DFT results

r2SCAN meta-GGA gives Ba2AlSi (space group Amm2) an Al local moment of 0.09 Bohr magnetons. r2SCAN meta-GGA predicts that Rb$_2$Pu(BO$_3$)$_2$ (space group R$\bar{3}$m) has a Pu local moment of 3.57 Bohr magnetons. r²SCAN+rVV10 gives Ba4Sb2N (space group I4/mmm) a N local moment of 0.67 Bohr magnetons. r²SCAN+U+rVV10 gives NiPd(NH$_3$)$_4$(C$_2$O$_4$)$_2$·4H$_2$O (space group I222) a Ni local moment of 1.72 Bohr magnetons. r2SCAN meta-GGA predicts that Y5In2Sn (space group I4/mcm) has a Sn local moment of -0.04 Bohr magnetons. r2SCAN meta-GGA gives TiV5W4 (space group P4/mmm) a Ti local moment of 0.23 Bohr magnetons. r2SCAN meta-GGA gives TaMnNiPt (space group Pmmm) a Ta local moment of -0.58 Bohr magnetons and a Mn local moment of 2.81 Bohr magnetons. r2SCAN meta-GGA predicts that NiCrN$_2$ (space group I$\bar{4}$2d) has a Ni local moment of 1.22 Bohr magnetons, a Cr local moment of -1.42 Bohr magnetons and a N local moment of 0.23 Bohr magnetons. r2SCAN meta-GGA gives Ba$_2$CaZn (space group P4/mmm) a Zn local moment of 0.04 Bohr magnetons. r2SCAN meta-GGA gives La$_{12}$In$_3$Sn (space group P4/mmm) a Sn local moment of -0.04 Bohr magnetons. r2SCAN meta-GGA gives CoRuP (space group Pnma) a Co local moment of 1.03 Bohr magnetons and a Ru local moment of 0.66 Bohr magnetons. r2SCAN meta-GGA predicts that Ni$_{14}$CuZn (space group Amm2) has a Zn local moment of -0.03 Bohr magnetons. r²SCAN+U predicts that Na$_{14}$Fe$_2$O$_9$ (space group P$\bar{1}$) has a Fe local moment of 3.30 Bohr magnetons. r²SCAN+U predicts that Cs$_2$PuO$_2$Cl$_4$ (space group C2/m) has a Pu local moment of 1.64 Bohr magnetons and an O local moment of -0.11 Bohr magnetons. r²SCAN+U gives Ba3NiRuIrO9 (space group P-3m1) a Ru local moment of 1.42 Bohr magnetons and an Ir local moment of -0.71 Bohr magnetons. r2SCAN meta-GGA gives RbCuGaF6 (space group C2) a Cu local moment of 0.78 Bohr magnetons. r2SCAN meta-GGA predicts that VPd$_{14}$Zn (space group P4/mmm) has a V local moment of 1.58 Bohr magnetons. r2SCAN meta-GGA gives LiCrN$_2$ (space group Pna2$_1$) a Cr local moment of 1.01 Bohr magnetons. r2SCAN meta-GGA predicts that Ti$_7$VN$_8$ (space group Fm$\bar{3}$m) has a V local moment of 1.44 Bohr magnetons. r2SCAN meta-GGA predicts that Rb2NaAmF6 (space group I4/m) has an Am local moment of 5.35 Bohr magnetons. r²SCAN+U predicts that LuNiF$_6$ (space group C2/m) has a Ni local moment of 0.93 Bohr magnetons. r2SCAN meta-GGA gives Np4Ru7Ge6 (space group Im-3m) a Np local moment of 3.11 Bohr magnetons. r²SCAN+U gives Li$_2$TlCeBr$_6$ (space group R3) a Ce local moment of 1.01 Bohr magnetons. r2SCAN meta-GGA gives NiPt$_2$ (space group I4$_1$/amd) a Ni local moment of 1.00 Bohr magnetons.